Relaxed structures from a DFT study of these cases:
- HfCl4 adsorbed on a full inhibitor layer of octylphosphonic acid (bound by OctPO3H2 + OH* → PC8H17O3* + H* + H2O; 5.0 per nm²) on amorphous HfO2 with 6.7 OH per nm²
- the reaction [C8H17O3P]* + HfCl4 → Cl* + [C8H17O3P]HfCl3* at a full inhibitor layer of octylphosphonic acid (bound by OctPO3H2 + OH* → PC8H17O3* + H* + H2O; 5.0 per nm²) on amorphous HfO2 with 6.7 OH per nm²
- the reaction HfCl4 → HfCl3* + Cl* at a full inhibitor layer of octylphosphonic acid (bound by OctPO3H2 + OH* → PC8H17O3* + H* + H2O; 5.0 per nm²) on amorphous HfO2 with 6.7 OH per nm²
- the reaction O-H* + HfCl4 → O-HfCl3* + HCl at a full inhibitor layer of octylphosphonic acid (bound by OctPO3H2 + OH* → PC8H17O3* + H* + H2O; 5.0 per nm²) on amorphous HfO2 with 6.7 OH per nm²
- HfCl4 adsorbed on a full inhibitor layer of octylphosphonic acid (bound by OctPO3H2 + OH* → PC8H17O3* + H* + H2O; 5.0 per nm²), less one molecule per cell, on amorphous HfO2 with 6.7 OH per nm²
- the reaction O-H* + HfCl4 → O-HfCl3* + HCl at a full inhibitor layer of octylphosphonic acid (bound by OctPO3H2 + OH* → PC8H17O3* + H* + H2O; 5.0 per nm²), less one molecule per cell, on amorphous HfO2 with 6.7 OH per nm²
- the reaction [C8H17O3P]H* + HfCl4 → [C8H17O3P]HfCl3* + HCl at a full inhibitor layer of octylphosphonic acid (bound by OctPO3H2 + OH* → PC8H17O3* + H* + H2O; 5.0 per nm²), less one molecule per cell, on amorphous HfO2 with 6.7 OH per nm²

They can include metastable forms and reference structures, such as a clean host or a free molecule. Learned potentials proposed many of the starting structures, and made any amorphous part.

A slab (C40Cl4H99Hf29O73P5), relaxed in r2SCAN+rVV10 with the first 49 atoms held:
250
Lattice="11.0452 0 0 -0.3012 10.8186 0 0 0 37.5" pbc="T T F"
H 3.936 6.808 6
O 4.147 7.473 6.655
H 0.503 1.544 7.021
H 2.618 3.776 7.005
O 1.034 0.885 7.479
O 1.971 3.436 7.627
H 6.892 8.544 7.691
O 1.544 9.102 7.87
O 9.528 8.735 8.066
Hf 3.057 7.979 8.209
H 4.377 10.627 8.22
O 2.018 6.307 8.3
O 4.565 9.685 8.312
O 6.901 8.257 8.61
Hf -0.088 9.996 8.559
O 10.165 4.413 8.75
Hf 2.333 1.742 8.914
O 4.261 1.958 8.916
Hf 1.026 4.792 8.981
H 6.879 6.044 8.958
O 9.872 0.572 9.287
O 6.962 5.309 9.578
O 7.571 2.533 9.751
Hf 8.725 8.243 9.782
O 1.72 0.124 9.932
Hf 5.617 9.168 10.042
O 1.548 3.061 10.13
Hf 8.717 4.309 10.109
O 3.958 7.954 10.117
Hf 5.618 2.347 10.356
O 9.403 6.454 10.39
O 10.53 9.066 10.431
O 5.564 0.263 10.567
Hf 8.797 1.012 10.78
O 7.66 9.826 10.836
O 0.983 5.385 10.872
O 5.046 4.194 10.951
O 6.887 7.56 10.973
O 9.74 2.813 11.216
Hf 6.206 5.764 11.69
O 1.466 8.172 11.661
Hf 0.733 10.249 11.7
Hf -0.152 6.857 11.828
Hf 0.517 3.438 11.92
O 7.726 4.499 11.956
O 4.279 2.079 12.061
O 6.846 1.814 12.203
Hf 3.387 7.977 12.179
O 5.192 9.052 12.168
O 9.96 0.221 12.22
O 1.027 1.495 12.416
O 4.215 6.092 12.391
O 2.751 10.071 12.511
O 10.281 5.038 12.572
Hf 5.325 0.365 12.737
Hf 7.412 8.648 12.739
Hf 3.998 3.953 12.752
O 9.406 8.103 12.802
O 2.086 3.973 13.195
O 6.83 6.804 13.403
O 6.82 10.394 13.466
Hf 7.339 3.1 13.679
O 0.404 9.92 13.695
Hf 10.666 1.094 13.933
O 5.601 4.234 13.944
O 0.369 6.852 13.973
O -0.078 3.163 14.193
O 2.968 7.985 14.267
O 4.223 0.156 14.445
O 8.75 1.819 14.398
O 6.227 1.558 14.599
Hf 10.148 5.138 14.555
Hf 2.228 9.862 14.589
O 8.152 4.748 14.744
Hf 10.114 8.555 14.793
O 7.825 8.656 14.927
H 4.686 7.072 14.958
O 9.517 10.486 15.095
O 3.757 2.879 15.206
Hf 7.832 0.149 15.253
O 1.38 1.201 15.291
Hf 1.757 3.451 15.256
O 3.071 5.255 15.337
Hf 7.4 6.669 15.353
O 5.292 6.627 15.573
O 9.441 6.774 15.608
Hf 1.791 6.827 15.705
O 0.64 5.047 15.821
O 0.886 8.661 15.81
Hf 4.744 1.258 16.043
Hf 4.86 4.611 16.003
H 1.036 0.915 16.181
O 5.994 2.911 16.609
O 3.016 10.348 16.603
O 5.919 10.692 16.618
O 6.621 5.333 17.118
O 3.233 7.906 17.084
O 8.607 0.173 17.338
O 9.602 8.855 17.329
O 1.798 3.159 17.378
H 8.688 8.411 17.416
O 0.193 0.174 17.482
H 6.389 3.001 17.487
Cl 9.401 3.186 17.492
O 7.426 7.567 17.47
H 6.327 10.592 17.486
P 3.006 9.262 17.716
O 1.335 6.47 17.796
O 3.868 1.797 17.873
O 3.957 4.326 17.851
P 9.605 10.412 17.867
H 0.987 10.037 18.051
P 3.102 3.082 18.194
P 7.014 6.312 18.255
H 0.243 4.34 18.425
H 10.224 7.897 18.405
O 1.654 9.404 18.494
H 5.198 9.235 18.665
H 4.88 7.107 18.786
H 4.361 10.776 18.839
C 4.249 9.693 18.949
O 8.155 5.681 19.049
P 0.598 6.391 19.075
O -0.062 4.912 19.169
O 10.467 7.372 19.229
C 5.704 6.726 19.396
C 9.608 10.297 19.641
Cl 6.996 2.443 19.729
Hf 8.868 3.919 19.781
C 2.799 3.036 19.949
H 10.603 9.916 19.897
H 9.892 0.515 19.984
H 4.286 5.249 19.979
H 6.122 7.575 19.954
H 8.494 8.468 19.989
H 1.389 1.4 20.077
H 3.069 0.918 20.16
H 2.071 3.804 20.225
H 7.567 9.955 20.204
H 5.913 4.767 20.323
H 3.754 3.308 20.41
C 5.236 5.621 20.357
C 3.918 9.417 20.421
C 8.545 9.493 20.369
C 2.36 1.676 20.491
H 2.478 6.063 20.502
C 1.521 6.586 20.58
H 1.731 7.659 20.649
H 4.024 8.354 20.646
H 2.876 9.678 20.616
Cl 10.368 2.565 21.037
H 5.877 10.032 21.044
H 4.996 0.488 21.069
C 4.838 10.246 21.312
H 10.706 6.444 21.683
H 0.646 5.003 21.752
C 5.093 6.023 21.823
C 0.695 6.097 21.776
Cl 8.324 4.887 21.93
H 4.379 6.848 21.938
C 8.883 9.454 21.857
C 2.314 1.729 22.016
H 9.939 9.167 21.958
H 6.055 6.384 22.198
H 8.159 7.477 22.239
H 0.567 0.515 22.337
H 1.817 2.657 22.325
H 8.807 10.467 22.273
H 3.341 1.801 22.4
H 5.239 3.959 22.4
H 3.596 4.575 22.372
H 1.766 10.434 22.41
H 6.983 8.731 22.581
C 1.601 0.567 22.692
C 4.626 4.834 22.656
C 8.045 8.479 22.665
C 4.69 10.065 22.817
C 1.234 6.548 23.124
H 4.94 9.035 23.101
H 3.651 10.222 23.124
H 6.922 0.124 23.185
H 2.31 6.348 23.189
H 1.11 7.634 23.226
H 5.593 1.249 23.308
C 5.896 0.225 23.561
H 10.472 5.933 24.121
C 8.445 8.448 24.133
C 1.607 0.72 24.21
H 0.711 4.748 24.164
C 4.685 5.044 24.165
H 9.521 8.237 24.204
C 0.51 5.824 24.254
H 4.219 6.002 24.432
H 1.03 1.616 24.467
H 5.733 5.118 24.477
H 7.888 6.415 24.544
H -0.233 10.071 24.523
H 2.632 0.911 24.556
H 4.419 2.954 24.597
H 2.936 3.882 24.644
H 8.303 9.445 24.575
H 1.403 9.466 24.731
C 3.998 3.914 24.924
H 6.61 7.574 24.853
C 0.75 10.323 24.94
C 7.692 7.413 24.955
C 5.907 0.062 25.074
H 7.826 0.992 25.311
H 5.926 9.862 25.33
H 4.886 0.166 25.467
H 6.478 2.084 25.531
C 0.901 6.298 25.645
H 1.995 6.325 25.734
C 6.826 1.069 25.757
H 0.558 7.33 25.789
C 4.115 4.015 26.439
C 8.072 7.442 26.43
H 9.894 0.302 26.494
H -0.019 1.653 26.454
H 9.161 7.342 26.518
C 0.623 10.501 26.452
H 0.739 4.397 26.63
H 10.289 5.307 26.595
H 5.175 4.049 26.718
C 0.327 5.408 26.74
H 3.682 4.966 26.774
H 7.826 8.428 26.845
H 1.885 0.021 26.857
C 10.864 0.651 26.859
H 3.884 1.904 26.859
H 2.372 2.803 26.895
H 7.643 5.361 26.858
H 0.425 9.527 26.911
C 3.433 2.856 27.152
C 7.386 6.353 27.242
H 6.298 6.452 27.188
C 6.921 0.878 27.264
H 6.994 10.699 27.509
H 5.942 0.988 27.738
H 7.596 1.606 27.719
H 10.795 0.744 27.945
C 0.601 5.911 28.15
H 3.512 2.942 28.238
H 1.683 6.027 28.289
H 7.674 6.389 28.295
H 0.17 6.913 28.263
H 0.485 3.988 29.144
H 10.003 4.869 29.103
C 0.039 4.983 29.219
H 0.23 5.36 30.225

A slab (C40H99Hf28O73P5), relaxed in r2SCAN+rVV10 with the first 49 atoms held:
245
Lattice="11.0452 0 0 -0.3012 10.8186 0 0 0 37.5" pbc="T T F"
H 3.936 6.808 6
O 4.147 7.473 6.655
H 0.503 1.544 7.021
H 2.618 3.776 7.005
O 1.034 0.885 7.479
O 1.971 3.436 7.627
H 6.892 8.544 7.691
O 1.544 9.102 7.87
O 9.528 8.735 8.066
Hf 3.057 7.979 8.209
H 4.377 10.627 8.22
O 2.018 6.307 8.3
O 4.565 9.685 8.312
O 6.901 8.257 8.61
Hf -0.088 9.996 8.559
O 10.165 4.413 8.75
Hf 2.333 1.742 8.914
O 4.261 1.958 8.916
Hf 1.026 4.792 8.981
H 6.879 6.044 8.958
O 9.872 0.572 9.287
O 6.962 5.309 9.578
O 7.571 2.533 9.751
Hf 8.725 8.243 9.782
O 1.72 0.124 9.932
Hf 5.617 9.168 10.042
O 1.548 3.061 10.13
Hf 8.717 4.309 10.109
O 3.958 7.954 10.117
Hf 5.618 2.347 10.356
O 9.403 6.454 10.39
O 10.53 9.066 10.431
O 5.564 0.263 10.567
Hf 8.797 1.012 10.78
O 7.66 9.826 10.836
O 0.983 5.385 10.872
O 5.046 4.194 10.951
O 6.887 7.56 10.973
O 9.74 2.813 11.216
Hf 6.206 5.764 11.69
O 1.466 8.172 11.661
Hf 0.733 10.249 11.7
Hf -0.152 6.857 11.828
Hf 0.517 3.438 11.92
O 7.726 4.499 11.956
O 4.279 2.079 12.061
O 6.846 1.814 12.203
Hf 3.387 7.977 12.179
O 5.192 9.052 12.168
O 9.99 0.191 12.222
O 1.035 1.492 12.41
O 4.226 6.105 12.398
O 2.767 10.087 12.513
O 10.3 5.038 12.616
Hf 5.312 0.357 12.707
Hf 7.403 8.671 12.729
Hf 4.022 3.949 12.761
O 9.413 8.122 12.756
O 2.108 3.966 13.166
O 6.851 6.829 13.406
O 6.795 10.428 13.445
Hf 7.399 3.114 13.649
O 0.417 9.924 13.707
Hf 10.72 1.08 13.939
O 5.634 4.218 13.926
O 0.36 6.892 13.977
O 8.823 1.762 14.179
O -0.028 3.148 14.224
O 2.953 8.018 14.262
O 4.255 0.228 14.434
Hf 10.152 5.126 14.611
Hf 2.271 9.91 14.584
O 6.364 1.629 14.736
Hf 10.124 8.541 14.722
O 8.16 4.728 14.774
H 4.691 6.95 14.813
O 7.902 8.733 14.868
Hf 7.879 0.162 15.222
O 1.506 1.175 15.228
O 3.817 2.865 15.24
Hf 1.817 3.498 15.246
O 3.107 5.251 15.304
O 9.617 10.515 15.347
Hf 7.399 6.726 15.387
O 5.282 6.591 15.491
O 9.436 6.813 15.593
Hf 1.832 6.832 15.749
O 0.691 5.094 15.812
O 0.848 8.684 15.873
Hf 4.921 4.602 16.022
Hf 4.836 1.261 16.087
H 1.299 1.087 16.177
O 5.971 10.506 16.505
O 3.052 10.384 16.589
H 10.439 0.378 16.739
H 6.906 2.845 16.83
O 5.944 2.935 16.81
H 5.962 9.595 16.836
O 8.296 1.467 16.872
O 3.303 7.963 17.035
O 6.703 5.403 17.078
O 9.825 3.494 17.186
O 1.823 3.065 17.294
O 7.093 7.756 17.314
O 10.72 1.1 17.366
P 9.486 2.094 17.604
H 0.895 9.12 17.651
P 2.979 9.286 17.687
O 3.909 4.34 17.802
O 1.476 6.492 17.833
O 3.884 1.792 17.908
P 3.091 3.078 18.155
H 10.543 4.366 18.25
P 6.932 6.498 18.205
O 10.203 7.236 18.318
O 1.55 9.37 18.349
H 9.26 6.813 18.618
P 0.329 6.353 18.804
H 5.079 9.421 18.773
H 4.41 0.051 18.948
O -0.102 4.877 19.04
O 8.142 6.184 19.039
H 4.952 7.461 19.045
C 4.073 9.779 19.011
H 8.975 10.61 18.996
H 4.855 5.737 19.077
C 5.516 6.572 19.317
C 9.149 1.932 19.354
H 7.736 0.315 19.639
H 8.341 2.624 19.612
C 8.816 0.474 19.718
H 10.037 2.282 19.888
C 2.764 3.174 19.9
H 2.202 4.091 20.069
H 2.466 1.045 20.16
H 3.761 3.321 20.332
H 0.979 8.023 20.293
H 1.016 2.001 20.36
C 0.696 6.978 20.447
C 3.693 9.391 20.438
C 2.088 1.984 20.574
H 3.633 8.305 20.551
H 6.412 4.445 20.741
H 9.224 8.805 20.714
H 2.7 9.783 20.675
C 5.9 6.538 20.805
H 2.682 6.233 20.898
H 10.757 6.996 20.932
H 6.898 6.956 20.955
H 5.727 9.639 21.047
C 9.319 0.097 21.102
H 10.396 0.299 21.14
H 5.044 0.247 21.27
H 4.791 4.795 21.319
C 5.835 5.127 21.376
C 1.689 6.276 21.362
H 5.206 7.165 21.374
C 4.738 9.973 21.383
H 1.37 5.242 21.526
H 7.711 9.243 21.47
C 8.785 9.459 21.478
H 8.858 0.747 21.859
C 2.335 2.023 22.082
H 3.412 1.906 22.263
H 1.451 10.798 22.445
H 2.078 3.02 22.464
H 2.054 8.035 22.549
C 1.766 6.988 22.708
H 0.499 1.151 22.795
C 6.299 5.016 22.826
H 9.164 6.983 22.776
H 10.455 9.145 22.803
C 1.577 0.973 22.881
H 7.393 4.971 22.866
C 9.358 9.134 22.852
C 4.578 9.618 22.851
H 5.922 2.899 22.992
H 4.594 8.527 22.971
H 0.759 7.017 23.142
H 3.6 9.951 23.218
H 3.735 6.334 23.276
H 6.657 9.95 23.259
H 6.017 5.929 23.369
C 8.885 7.812 23.44
C 5.681 3.819 23.54
H 4.589 3.92 23.485
H 7.787 7.804 23.474
H 9.089 9.941 23.547
H 5.939 0.506 23.621
C 2.723 6.348 23.702
C 5.69 10.23 23.693
H 2.446 5.297 23.856
H 3.047 0.786 24.442
C 1.966 0.953 24.353
H 1.054 9.735 24.688
H 1.784 1.944 24.79
H 9.204 5.398 24.842
C 9.431 7.557 24.84
H 10.526 7.553 24.807
H 2.963 8.133 24.881
C 6.085 3.675 25.003
C 2.745 7.069 25.044
H 0.145 0.103 25.124
H 7.124 3.329 25.076
H 5.688 8.717 25.219
C 5.672 9.813 25.155
C 0.921 10.717 25.161
H 5.179 1.746 25.32
H 6.063 4.661 25.482
H 7.834 6.265 25.525
C 8.924 6.26 25.453
H 1.743 7.031 25.489
H 9.162 8.399 25.489
H 7.777 10.066 25.457
H 4.755 6.531 25.571
H 4.729 10.13 25.621
H 4.138 3.098 25.687
C 5.169 2.739 25.782
H 7.13 0.653 25.88
C 6.847 10.379 25.942
C 3.756 6.501 26.027
H 3.542 5.439 26.206
H 9.324 6.103 26.457
H 2.435 10.37 26.645
C 1.372 10.638 26.614
H 0.634 8.634 26.987
H 1.597 0.812 27.072
H 4.035 8.297 27.167
C 5.538 2.631 27.255
H 6.559 2.263 27.383
C 3.793 7.245 27.356
C 0.566 9.633 27.425
C 6.854 9.939 27.399
H 10.553 9.908 27.447
H 6.924 8.851 27.476
H 5.48 3.608 27.74
H 4.87 1.951 27.788
H 2.793 7.238 27.803
H 5.797 6.608 27.888
H 5.936 10.247 27.906
H 7.696 10.368 27.947
C 4.799 6.653 28.333
H 0.917 9.57 28.457
H 4.519 5.635 28.613
H 4.87 7.242 29.249

A slab (C40H99Hf28O73P5), relaxed in r2SCAN+rVV10 with the first 49 atoms held:
245
Lattice="11.0452 0 0 -0.3012 10.8186 0 0 0 37.5" pbc="T T F"
H 3.936 6.808 6
O 4.147 7.473 6.655
H 0.503 1.544 7.021
H 2.618 3.776 7.005
O 1.034 0.885 7.479
O 1.971 3.436 7.627
H 6.892 8.544 7.691
O 1.544 9.102 7.87
O 9.528 8.735 8.066
Hf 3.057 7.979 8.209
H 4.377 10.627 8.22
O 2.018 6.307 8.3
O 4.565 9.685 8.312
O 6.901 8.257 8.61
Hf -0.088 9.996 8.559
O 10.165 4.413 8.75
Hf 2.333 1.742 8.914
O 4.261 1.958 8.916
Hf 1.026 4.792 8.981
H 6.879 6.044 8.958
O 9.872 0.572 9.287
O 6.962 5.309 9.578
O 7.571 2.533 9.751
Hf 8.725 8.243 9.782
O 1.72 0.124 9.932
Hf 5.617 9.168 10.042
O 1.548 3.061 10.13
Hf 8.717 4.309 10.109
O 3.958 7.954 10.117
Hf 5.618 2.347 10.356
O 9.403 6.454 10.39
O 10.53 9.066 10.431
O 5.564 0.263 10.567
Hf 8.797 1.012 10.78
O 7.66 9.826 10.836
O 0.983 5.385 10.872
O 5.046 4.194 10.951
O 6.887 7.56 10.973
O 9.74 2.813 11.216
Hf 6.206 5.764 11.69
O 1.466 8.172 11.661
Hf 0.733 10.249 11.7
Hf -0.152 6.857 11.828
Hf 0.517 3.438 11.92
O 7.726 4.499 11.956
O 4.279 2.079 12.061
O 6.846 1.814 12.203
Hf 3.387 7.977 12.179
O 5.192 9.052 12.168
O 9.983 0.189 12.223
O 1.034 1.485 12.394
O 4.228 6.106 12.393
O 2.774 10.095 12.515
O 10.308 5.041 12.638
Hf 5.301 0.353 12.705
Hf 7.398 8.672 12.735
Hf 4.034 3.955 12.759
O 9.409 8.116 12.757
O 2.121 3.964 13.144
O 6.837 6.834 13.41
O 6.784 10.428 13.46
Hf 7.393 3.113 13.652
O 0.414 9.921 13.698
Hf 10.724 1.075 13.928
O 5.632 4.214 13.94
O 0.359 6.9 13.984
O 8.829 1.769 14.185
O -0.011 3.135 14.195
O 2.962 8.025 14.255
O 4.271 0.232 14.447
Hf 10.143 5.094 14.64
Hf 2.273 9.923 14.585
Hf 10.127 8.535 14.719
O 6.374 1.645 14.772
O 8.143 4.75 14.751
H 4.7 6.937 14.848
O 7.907 8.722 14.87
Hf 7.874 0.174 15.228
O 1.545 1.153 15.184
Hf 1.838 3.493 15.211
O 3.833 2.861 15.261
O 3.125 5.25 15.288
O 9.61 10.509 15.335
Hf 7.406 6.723 15.388
O 5.296 6.575 15.52
O 9.455 6.806 15.639
Hf 1.82 6.841 15.705
O 0.726 5.08 15.773
O 0.86 8.713 15.851
H 1.321 1.096 16.132
Hf 4.835 1.255 16.118
Hf 4.914 4.594 16.052
O 5.994 10.521 16.539
H 10.439 0.436 16.615
O 3.098 10.358 16.601
O 8.301 1.508 16.877
H 6.887 2.837 16.873
O 5.924 2.932 16.86
O 9.798 3.576 16.914
H 5.989 9.612 16.877
O 3.294 7.922 17.036
O 6.762 5.386 17.085
O 10.756 1.203 17.177
O 1.798 3.034 17.24
O 7.064 7.758 17.327
P 9.537 2.196 17.461
O 1.289 6.601 17.724
H 0.916 9.1 17.671
P 3.005 9.253 17.69
O 3.841 4.344 17.822
O 3.857 1.796 17.941
H 10.445 4.478 17.992
P 3.03 3.068 18.153
P 6.953 6.493 18.207
O 1.577 9.364 18.353
O 10.817 4.885 18.845
H 4.618 6.352 18.768
H 5.1 9.301 18.803
P 0.337 6.333 18.86
H 9.262 6.903 18.95
O 10.252 7.378 18.889
H 9.134 10.789 18.985
O 8.154 6.235 19.074
C 4.097 9.66 19.051
H 4.141 10.752 19.105
C 9.415 2.113 19.249
C 5.549 6.478 19.323
H 7.868 0.623 19.397
H 6.91 4.07 19.412
C 8.936 0.706 19.627
H 10.418 2.314 19.64
H 8.76 2.901 19.626
H 5.275 3.53 19.626
H 5.538 7.485 19.746
H 1.652 1.11 19.831
C 2.475 3.117 19.858
H 1.533 3.673 19.851
C 6.09 4.046 20.133
H 2.185 5.91 20.263
H 3.502 7.983 20.257
H 3.198 3.695 20.441
C 1.218 6.403 20.417
C 3.604 9.066 20.368
H 3.252 1.228 20.529
C 2.281 1.733 20.478
C 5.701 5.481 20.489
H 1.424 7.458 20.61
H 9.097 9.018 20.611
H 2.6 9.445 20.572
H 7.452 9.524 20.904
H 6.854 2.24 21.003
C 9.186 0.288 21.067
H 4.761 5.489 21.054
H 6.47 5.876 21.161
H 10.249 0.41 21.305
C 6.543 3.234 21.345
H 0.055 4.805 21.294
H 5.536 9.124 21.347
C 8.482 9.651 21.261
C 0.472 5.771 21.594
C 4.488 9.347 21.574
H 8.635 0.935 21.761
H 0.65 2.187 21.817
H 7.437 3.704 21.776
H 4.454 10.416 21.826
C 1.677 1.805 21.877
H 10.662 6.4 21.865
H 0.945 10.513 21.931
H 4.616 2.553 22.03
H 8.575 7.077 22.102
C 5.501 3.056 22.444
H 2.234 2.533 22.481
H 2.244 4.965 22.495
H 4.246 7.444 22.519
C 1.696 0.456 22.582
H 7.009 7.681 22.579
H 2.741 0.15 22.723
C 8.58 9.146 22.692
H 5.157 4.033 22.805
C 1.377 5.566 22.803
C 8.075 7.717 22.84
C 4.03 8.496 22.751
H 2.937 8.562 22.832
H 9.624 9.2 23.026
H 1.783 6.528 23.137
H 6.355 1.262 23.28
H 8.014 9.809 23.362
C 6.033 2.254 23.625
H 0.145 3.989 23.597
H 8.352 5.052 23.672
H 10.96 0.619 23.782
C 0.987 0.434 23.929
H 6.935 2.746 24.012
C 0.681 4.873 23.966
H 5.728 8.91 24.022
H 0.683 9.099 23.973
H 6.733 5.619 24.073
C 4.636 8.843 24.101
C 8.269 7.142 24.235
C 7.789 5.701 24.348
H 4.154 1.538 24.397
H -0.085 5.536 24.388
H 4.291 9.838 24.411
H 9.331 7.202 24.503
H 1.357 1.257 24.555
H 2.365 3.726 24.629
C 0.889 9.931 24.661
C 5.029 2.093 24.76
H 4.652 6.832 24.849
H 1.948 9.835 24.934
H 7.74 7.77 24.963
H 4.657 3.083 25.051
C 1.653 4.444 25.057
H 3.166 7.698 25.172
C 4.259 7.81 25.155
H 2.253 5.307 25.376
H 7.904 5.309 25.361
H 10.02 9.763 25.616
H 6.037 0.42 25.71
H 0.297 3.027 25.945
C 0.031 9.763 25.906
C 5.625 1.397 25.976
H 0.266 7.608 26.019
C 0.98 3.821 26.271
H 6.438 1.992 26.399
H 5.832 8.276 26.544
C 4.747 8.127 26.561
H 0.168 10.631 26.562
C 0.363 8.485 26.666
H 4.882 1.243 26.761
H 2.558 2.459 26.777
H 0.355 4.574 26.768
H 4.315 9.08 26.889
H 1.393 8.508 27.032
C 1.978 3.248 27.27
H 4.849 6.077 27.255
H 2.7 4.026 27.543
H 10.752 8.337 27.526
H 3.313 6.87 27.597
C 4.394 7.026 27.553
H 0.599 1.911 28.276
C 1.313 2.7 28.524
H 4.739 7.26 28.562
H 0.764 3.486 29.047
H 2.041 2.282 29.221
